First-principles data

GW (G0W0@PBEsol) run on TiIr2Al (Fm-3m) finished: computed E_gap = 0.00 eV
LDA run on C2H6Zn (P21/c), using the C2H6Cd cell parameters finished: computed E_gap = 4.07 eV
LDA run on Nb2SbO7F (Cmmm), ε_biax = +3% in the (001) plane finished: computed E_gap = 0.80 eV
HISS run on FeCo2Zn (Fm-3m) finished: computed E_gap = 0.00 eV